Simulation summary

At the GGA-PBE level, the (101) surface of Bi2O2Se (space group I4/mmm) (7.4 Å film) shows an ionization potential of 4.66 eV. When Bi2O2Se (I4/mmm) is measured, the ionisation energy is 5.1 eV (n-type, valence band level).